Simulation summary

1. bond scission in cyclo[C(C(C)(CH2))CH(O)CHC(C)CHCH]* that forms cyclo[C(C(C)(CH2))CH(O)CC(C)CHCH]* and an adatom of H on Ru(0001): harmonic transition-state theory on r2SCAN+rVV10//rev-vdW-DF2 (remark: the same calculation in rev-vdW-DF2 missed its lab check on barriers) log10 of the forward rate constant in s⁻¹ (200 °C) -0.5, log10 of the forward rate constant in s⁻¹ (300 °C) 2.0, log10 of the forward rate constant in s⁻¹ (400 °C) 3.8, log10 of the backward rate constant in s⁻¹ (300 °C, per site at unit coverages) 8.1